Simulation summary

When the gas-phase dissociation CHF2CHF → CHF2 + CHF (parent molecule: 1,2,2-trifluoroethyl radical) is calculated with PBE0-D3(BJ)//ωB97X-D3(BJ) (remark: not checked against measurements), the D_0 is 3.96 eV.
When the reaction cyclo[CH(SiI)CHCHCHCH]* → (Cp)* + SiI* on Co/Si-terminated CoSi(100) is calculated with rev-vdW-DF2 (remark: not checked against measurements), the ΔEr (each adsorbed species calculated separately) is 0.18 eV.
When defect complex V_O + 2 H near the heterointerface of an amorphous Al2O3 film on amorphous InGaZn4O7 (6.4 Å into the a-InGaZn4O7 from interface 1) is calculated with r²SCAN (remark: one site in one model; shallow levels aren't counted; the passivant doesn't stay bonded at the defect; a nearby site is lower; a lower state of another sort isn't counted; includes a wider rearrangement of the stack), the preferred charge state for a Fermi level at the valence band top of amorphous InGaZn4O7 is 4 e and the stable defect charge for the Fermi level at the bottom of the conduction band of amorphous InGaZn4O7 is 2 e.
When an adsorbed iridium cluster of 2 atoms on clean monoclinic HfO2(-111) (lowest-energy structure found, unreacted with the surface) is calculated with HSE06+D3(BJ)//r2SCAN+rVV10 (remark: the same calculation in r2SCAN+rVV10 missed its lab check; rests on an intact structure that is metastable against reacting with the surface), the energy gain per atom on clustering of isolated adatoms (positive if clustering is favorable) is 1.10 eV, the dissociation energy for loss of one atom as an isolated adatom is 2.20 eV and the per-atom atomization energy of the supported cluster, to free atoms and the bare surface is 3.83 eV.
We ran r²SCAN on Co on W's site at the top of the slip by 1/2[1-11] on (110) in W in Im-3m (remark: not checked against measurements) and found that its E_seg at the site nearest the fault plane, negative for binding is -0.637 eV and its Δγ per 1% of sites (dilute random solution estimate) is -35.9 mJ/m².
We ran ωB97X-D3(BJ) on gaseous Fe(C4H6)(CO)⁻ (quartet, anion of: (butadiene)(carbonyl)iron) and found that its Hirshfeld charge of the iron atom is 0.03 e, its Hirshfeld charge on the butadiene ligand is -0.72 e, its Hirshfeld (stockholder) charge of bound CO is -0.31 e, its Hirshfeld spin population ρ_spin(Fe) is 3.02, its Hirshfeld spin population on the butadiene ligand is 0.18 and its spin population (Hirshfeld) of coordinated CO is -0.19.
We ran r2SCAN ΔSCF on r2SCAN+rVV10 geometries on a C atom (in C2H2F3O2; bonded to H, 2 O and C) of reacted CF3COOH (turned into C2H2F3O2 (with H from the slab, on Ru)) on (0001) surface of ruthenium with every fcc hollow occupied by one hydrogen atom (adsorbed at an areal density of 0.99/nm²) (remark: not checked against measurements; other products may be lower) and found that its vacuum-referenced C 1s binding-energy shift (work function of the adsorbate-free surface added) vs. gas-phase CF3COOH (C bonded to 2 O and C) is -3.40 eV, its C 1s BE shift due to initial-state effects (reference: C attached to 2 O and one other C in an isolated CF3COOH molecule, after addition of the work function of the surface without adsorbate) is -0.54 eV and its final-state term of the C 1s CLS (ref. C bound to 2 O and C in CF3COOH gas, adsorbate-free surface WF added) is -2.86 eV.
We ran PBE0-D3(BJ)//ωB97X-D3(BJ) on electron-impact ion-pair formation from gas-phase CFI giving CF⁺ and I⁻ (remark: not checked against measurements) and found that its thermodynamic threshold energy at 0 K is 8.45 eV.
When ilmenite-structured LaErO3 (at equilibrium lattice parameters) is calculated with r2SCAN+rVV10 (remark: not checked against measurements; the ilmenite-type cell's phonons weren't tested), the E_rel (perovskite reference) is 333.9 meV per formula unit.
When O3 on clean GaAs(110) (not dissociated, surface concentration 0.74E14 cm-2) is calculated with ωB97M-V//r2SCAN+rVV10 (remark: the same calculation in r2SCAN+rVV10 missed its lab check; at best metastable, as a reacted form is lower in r2SCAN+rVV10; a bond of the surface opens), the electronic adsorption energy ΔE_ads, exothermic negative is -2.60 eV.
When a-InGaZnO_x (In:Ga:Zn = 4:2:3) is calculated with r²SCAN (remark: a learned potential made the glass), the fraction of Ga with CN = 4 is 70 %, the fraction of Ga with CN = 5 is 29 % and the fraction of Ga with CN = 6 is 1 %.
We ran GGA-PBEsol on Si on Hf's site in a stack of orthorhombic Hf0.5Zr0.5O2 between TiN(111) electrodes with 5.6 more O per nm² (2.0 Å from the electrode's outer plane at interface 1, at a site bonded to 7 O, 6.3×10¹³ per cm²) (remark: one site in one model; the defect moves or rebonds away from this site; not checked against measurements) and found that its defect formation energy (DFE) at the electrode EF for Si and Hf(hcp) reservoirs is 2.83 eV.
We ran RPBE-D3//r2SCAN+rVV10 on (3-aminopropyl)triethoxysilane adsorbed on hydroxylated α-Al2O3(0001), with 15.3 bridging OH per nm² (not dissociated, surface concentration 0.73E14 cm-2) (remark: not checked against measurements) and found that its electronic adsorption energy ΔE_ads, exothermic negative is -1.45 eV.
We ran ωB97X-D3(BJ) on gaseous MoCpH2 (name: (cyclopentadienyl)dihydridomolybdenum) and found that its shortest Mo–C bond length (central atom to ligand) is 2.271 angstrom, its maximum centre-to-ligand Mo–C distance is 2.388 angstrom, its central atom–ligand distance d(Mo–H) is 1.746 angstrom, its Cnt–Mo–H angle (Cnt = cyclopentadienyl centroid) is 128 ° and its θ_H-Mo-H is 95 °.
When the anti-phase boundary on the (110) plane in AlIr in Pm-3m (displacement vector 1/2[1-11], after lateral sliding from the ideal structure, 2% in-plane biaxial compressive strain) is calculated with RPBE on r2SCAN geometries (remark: the same calculation in r2SCAN missed its lab check), the planar fault energy is 388 mJ/m².
When cyclo[CCCHCHCHCH](ads) → cyclo[CCCCHCHCH](ads) + H(ads) over Al-terminated RuAl (100) is calculated with harmonic transition-state theory on r2SCAN+rVV10//rev-vdW-DF2 (remark: the same calculation in rev-vdW-DF2 missed its lab check on barriers), the lg(k_fwd/s⁻¹) at 200 °C is -1.4, the lg(k_fwd/s⁻¹) at 300 °C is 1.1, the lg(k_fwd/s⁻¹) at 400 °C is 2.8 and the lg(k_rev/s⁻¹) at 300 °C, site-normalised, unit coverages is 5.9.
When the etch step (*NH)(*O)SiF2 + H2O(g) → (*O)SiF2(OH) + *NH2 (H2O breaking the Si-N back bond; once the site has reacted with 1 HF) on amorphous Si2N2O with 1.7 × 10¹⁴ NH2/cm², 3.4 × 10¹⁴ OH/cm² and 3.4 × 10¹⁴ NH/cm² (at the Si that starts bonded to F at 1.58, F at 1.60, O at 1.62 and N at 1.68 Å, whose 1.68 Å bond breaks, 1.18 nm² cell) is calculated with r2SCAN+rVV10 (remark: one patch of a glass that a learned potential made; one site of one small amorphous model; the surface is metastable, as it has a lower form), the vacuum-referenced highest occupied eigenvalue of the slab prior to the step is -5.50 eV and the E_LUMO (slab, before reaction, vs. vacuum) is -1.10 eV.
We ran one-shot HSE06 on r2SCAN+rVV10 orbitals and geometries on an unsupported (101) slab of rutile SnO2 (space group P42/mnm) containing 6 cation layers (+2% equibiaxial strain, adsorbate-free) (remark: not checked against measurements; a one-shot gap may be too wide; the k-mesh can miss a band edge) and found that its depth of the conduction band minimum below the vacuum level, averaged over both faces is 6.18 eV and its calculated band-gap energy (counting any surface states) is 2.11 eV.
When polar o-ZrO2 with 9.38% of the cations replaced by Ge (no applied stress, random alloy modelled by one Zr29Ge3O64 SQS, single-domain, axis convention: 1 the longest axis, 3 parallel to P on the fluorite-referenced branch) is calculated with GGA-PBEsol (remark: not checked against measurements), the clamped-film piezoelectric coefficient d33,f along c is -4.92 pm/V.
We ran rev-vdW-DF2 on a parallel bilayer of MoSe2 on WSe2 midway between AbA BcB and AbA CaC stacking (sites lettered from the bottom, anions in capitals, strained to a common lattice, doped by two symmetric gates, carriers at 300 K, atoms held fixed) (remark: not checked against measurements) and found that its electronic free-energy difference ΔF from the AbA BcB configuration at 3×10¹³ holes/cm² is 18.27 meV per unit cell, its electronic free-energy difference ΔF from the AbA BcB configuration at 1×10¹³ holes/cm² is 17.79 meV per unit cell, its electronic free-energy difference ΔF from the AbA BcB configuration at 0.3×10¹³ holes/cm² is 17.56 meV per unit cell, its electronic free energy relative to AbA BcB stacking with no carriers is 17.46 meV per unit cell, its ΔFel relative to AbA BcB stacking (ne = 0.3×10¹³ cm⁻²) is 17.41 meV per unit cell and its ΔFel relative to AbA BcB stacking (ne = 1×10¹³ cm⁻²) is 17.29 meV per unit cell.
When the WBr5* + H* -> WBr4* + HBr* step on the Si-terminated tetragonal WSi2(112) slab is calculated with rev-vdW-DF2, the breaking W-Br bond distance at the TS is 4.39 angstrom, the forming Br-H bond distance at the TS is 1.65 angstrom, the absolute value of the transition-state imaginary frequency, frozen slab is 424 1/cm, the net charge on the adsorbate at the saddle point (Bader partitioning) is -1.08 e and the ZPE correction to the forward barrier is -0.12 eV.
We ran ωB97M-V//r2SCAN+rVV10 on the reaction O-[C3H9Si]* + HfCpCl3 → O-Hf(C5H5)Cl2* + [C3H9Si]Cl (HfCpCl3 = trichloro(cyclopentadienyl)hafnium) at a full inhibitor layer of (dimethylamino)trimethylsilane (bound by SiMe3(NMe2) + H* → SiC3H9* + C2H7N; 2.8 per nm²) on OH-terminated amorphous SiO2 (4.1 OH nm⁻²) (A = 1.45 nm² per cell) (remark: not checked against measurements; one patch of a glass that a learned potential made; the slab has a lower form) and found that its apparent barrier (transition state vs. separated reactants) is 1.17 eV, its activation barrier relative to the adsorbed state is 1.85 eV, its reaction energy from the separated reactants to the adsorbed products is -0.14 eV and its E(separated products) − E(separated reactants) is 0.20 eV.
We ran rev-vdW-DF2 on an adlayer of atomic Si on Si-terminated IrSi(011) (axes b < a < c) (in-plane cell area 1.57 nm²) (remark: not checked against measurements; at best metastable in rev-vdW-DF2) and found that its integral formation energy per adsorbate at 15.3 nm⁻², SiH4(g)/H2(g) references is -0.36 eV and its integral formation energy per adsorbate at 17.8 nm⁻², SiH4(g)/H2(g) references is -0.18 eV.
We ran PBE0-D3(BJ)//ωB97X-D3(BJ) on the gas-phase dissociation ScCl3(NHMe2) → ScCl3 + HNMe2 (remark: not checked against measurements) and found that its D_0 is 1.79 eV.